Computed values

compound; case; functional; site spin magnetisation (Voronoi-cell integration) [electrons]; PAW-sphere s spin population of the atom [electrons]; p-orbital spin population in the atom's PAW sphere [electrons]; integrated d spin density inside the atomic PAW sphere [electrons]
elemental silicon-I; V_Si–Te_Si center, charge +1, spin 1/2, about Cs symmetry, nucleus: Si with 4 Si at 2.35 to 2.36 Å, 5.91 Å from the atom with the most spin, mean of 2 alike; HSE; 0.015; 0.001; 0.006; 0.001